Calculations on YTi2Rh3 (space group P4/mmm) with PBEsol yield a minimum optical phonon frequency ω_min at the Γ point (imaginary modes negative) of 72.57 cm-1.

Calculations on RuNi5Sn2 (space group #139) with MS0 (remark: doubtful: it includes the strain energy of another functional's geometry) yield a formation energy per atom of -0.11 eV atom⁻¹.

With PBEsol, we obtain for LaCoH6 (space group #166) (under biaxial strain of -0.5% in the (0001) plane) (remark: without LO-TO splitting) a highest phonon wavenumber at q = 0 (without LO–TO splitting) of 1928 cm-1.

With r²SCAN, we obtain for ZrIrCoAl (space group #216) (under biaxial strain of +2.4% in the (001) plane) a net magnetic moment μ of 0.25 μB per atom.

Calculations on NbVIr2 (space group #123) with PBEsol yield a ΘD (elastic) of 398.6 K.

Calculations on BaPt2Au3 (space group #65) with optPBE-vdW yield a theoretical energy gap of 0.00 eV.

Calculations on Ta6C3N (space group #146) with MACE-MPA-0 (machine-learned potential) (remark: without LO-TO splitting) yield a highest phonon wavenumber at q = 0 (without LO–TO splitting) of 685 cm-1.

Calculations on CdAl2Se4 (space group #121) with HSE06 yield a formation energy per atom of -0.94 eV atom⁻¹.